Simulation summary

Pt(111) (clean surface), surface Pt atom (bonded to 9 Pt, and to Xe of the adsorbate; level with the adsorbate-free surface's top heavy atom) beside reacted XeF2 (split into Xe (on Pt) and 2 × F (on Pt)), coverage 0.94 per nm² by r²SCAN+rVV10 (remark: other products may be lower) -> shortest bond length Pt-Pt 2.77 Å, longest bond length Pt-Pt 2.84 Å, bond length Pt-Xe (to the adsorbate) 2.99 Å
vacancy-compensated Gd-doped HfO₂ in the antipolar Pbca structure, 12.5% Gd on cation sites, 3.12% V_O on O sites, clamped to the polar phase's (001) plane at 0% biaxial strain, in its own lowest orientation, one quasi-random Hf28Gd4O62 cell by r²SCAN+rVV10 -> effective coordination number of Gd 6.7, mean bond length of Gd 2.316 Å, effective coordination number of Hf 6.6, mean bond length of Hf 2.128 Å, effective coordination number of O 3.4, mean bond length of O 2.140 Å
MgO in Fm3̄m, Rh_Mg, charge +2, spin 1/2, about D4h symmetry, nucleus: O with 1 Rh at 1.99 Å and 5 Mg at 2.15 to 2.29 Å, 1.99 Å from the atom with the most spin, mean of 4 alike by HSE06 -> principal ¹⁷O hyperfine value (smallest in size) 6.27 MHz, principal ¹⁷O hyperfine value (middle in size) 7.96 MHz, principal ¹⁷O hyperfine value (largest in size) -30.0 MHz, core-polarization part of the isotropic ¹⁷O hyperfine coupling 8.78 MHz
Si2N2O on Si(001), Si atom (bonded to 1 H at 1.47 Å, 1 O at 1.66 Å and 2 N at 1.70 to 1.71 Å; 2.1 Å from the defect's centre; 3.5 Å into the amorphous Si2N2O from the interface) at an N vacancy (charge 0; spin moment 1 μB; 2.7 Å into the amorphous Si2N2O from the interface) in a stack by PBEsol ΔSCF on HSE06 geometries (remark: atoms' shifts narrowly missed their lab check; one small model of the interface; the mean of any spin-split line; atoms move off their sites; the frozen core made Si's shifts 12% too large in test molecules) -> core-level Si 2p binding-energy shift (relative to the same atom without the defect) 0.03 eV
In-Ga-Zn oxide (amorphous, 3:2:1 metal atomic ratio), O atom (bonded to 2 In and 1 Ga; to 3 In and 1 Ga without the defect; 2.51 Å from the defect) at an O vacancy holding one H (charge -1; as H on metal; the missing O was bonded to 1 In, 1 Ga and 1 Zn; nearest metals In at 1.9 Å, Ga at 2.0 Å, Zn at 2.4 Å, In at 2.5 Å and Ga at 3.0 Å) by HSE06 on r²SCAN geometries (remark: such values missed their lab check; a learned potential made the glass; it may ionize in a larger cell; metals trap two of the electrons, and in HSE06 such forms are almost never as stable as charge +1; includes a lasting rearrangement of the glass) -> quadrupole coupling C_Q of ¹⁷O 2.87 MHz
reaction Rh(acac)(cod)* → Rh(acac)* + cod* on Rh(111) precovered with 7.6 O per nm², 1.57 nm² cell, acac: acetylacetonate, cod: 1,5-cyclooctadiene by RPBE//rev-vdW-DF2 (remark: the layer rearranges into a higher form than its reference, and a lower one may exist; the layer has a lower arrangement that the search missed; the search may have missed a lower arrangement of the layer; only an estimate, as no saddle converged; the reactant is unbound in this method, so this means little) -> activation barrier from the adsorbed reactant 1.01 eV
initially bare amorphous Al₂O₃ surface at an adsorbed HCl coverage of 14.4 nm⁻², 1.11 nm² cell by HSE06//r²SCAN+rVV10 (remark: a rebuilt layer, which a real surface needn't reach; one patch of a glass that a learned potential made) -> highest occupied level of the slab's upper half (relative to vacuum) -8.80 eV, lowest unoccupied level of the slab's upper half (relative to vacuum) -2.88 eV
bixbyite In₂O₃, Hf_In–Mg_In complex, charge 0, on the In site with 6 O at 2.13 to 2.23 Å and the In site with 6 O at 2.18 Å, atom: Hf with 6 O at 2.04 to 2.18 Å, part of the defect by HSE06 ΔSCF on r²SCAN geometries (remark: such values missed their lab check, which had only other elements; the frozen core may make Hf's shifts 10 to 20% too large) -> core-level Hf 4f binding-energy shift (relative to Hf on In's site at charge +1) -0.45 eV